Q: What does r2SCAN ΔSCF on r2SCAN+rVV10 geometries give for a Ta atom (bonded to 4 N, and to Si of the surface) of intact adsorbed Ta(NtBu)(NEt2)3 on clean Si(100)-p(2×2) with buckled dimers (coverage 0.42 per nm²) (remark: not checked against measurements; at best metastable, as a reacted form is lower; less sure for a transition metal in a compound)?
A: The initial-state part of the Ta 4f7/2 shift (relative to Ta bonded to 4 N in gaseous Ta(NtBu)(NEt2)3) is 2.47 eV.